According to r2SCAN, the Fe-Be-Al compound FeBe2Al4 (Cmcm, no. 63) has a ΔE_f of -0.05 eV per atom. According to Boltzmann equation in r2SCAN, SnBaGeSbAs (Pm, no. 6) (remark: without scattering by electrons) has a highest-to-lowest directional ratio of lattice thermal conductivity κ_l at 300 K obtained by solving the BTE with r2SCAN force constants of 1.12, a smallest principal value of the lattice thermal conductivity tensor at 300 K from the Boltzmann transport equation with r²SCAN of 0.60 W/(m K) and an orientation-averaged phonon thermal conductivity at 300 K from r²SCAN Boltzmann transport calculations of 0.65 W/(m K). According to Boltzmann equation in PET-MAD, on a structure that the potential relaxed and DFT didn't, thallium yttrium telluride (TlYTe4) (I4/mcm, no. 140) (temperature: 300) has a proportion of lattice thermal conductivity due to interband phonon tunnelling at 300 K (Boltzmann transport, machine-learned interatomic potential) of 16.74 %, a 4ph share of the total scattering rate of heat-carrying phonons at 300 K (phonon BTE with an ML potential) of 18.3 %, a cutoff MFP giving half of the total lattice thermal conductivity at 300 K by the BTE with a machine-learned force field of 7.5 nm, an a-axis lattice thermal conductivity at 300 K (BTE, machine-learned potential) of 0.70 W/(m K), a κ_ph,b (300 K, MLIP + BTE) of 0.70 W/(m K) and a lattice thermal conductivity along [001] at 300 K obtained by solving the BTE with MLIP force constants of 0.23 W/(m K). At the r2SCAN level, a (001)-oriented surface of cesium indium hafnium oxide (CsInHf7O16) (P1, no. 1) shows an E_surf of 0.84 J/m². According to r2SCAN+rVV10, yttrium indium telluride (YInTe2) (R-3m, no. 166) has a rigidity modulus of 22 GPa and an E of 54 GPa. At the r2SCAN level, ZnMgNBr (Pna21, no. 33) shows a net spin moment of 0.00 Bohr magnetons per atom. At the r2SCAN+rVV10 level, Cs4SCl2 (Cmmm, no. 65) shows a highest AO figure of merit for longitudinal acoustic waves of 148.49 10⁻¹⁵ s³/kg, a highest value of the Brillouin figure n⁷p²/(ρv) of 764 10⁻⁹ m² s/kg, a pressure coefficient of the mean refractive index of 91.86 10⁻³ per GPa and a maximum stress-optic coefficient of 43.48 per TPa. At the r2SCAN level, a (100)-oriented surface of Ta3CaON5 (Ama2, no. 40) (remark: may be polar) shows an E_surf of 1.42 J/m².